Formula  Space group  Case  Theory  Result
Si3GeC2O4  C2  sheet, 2 layers  r2SCAN+D3(BJ)  energy of cleavage 0.5 J/m^2
(100) In3PAsSb surface  #44  8.6 Å thick layer  HSE  theoretical lowest direct bandgap 1.403 eV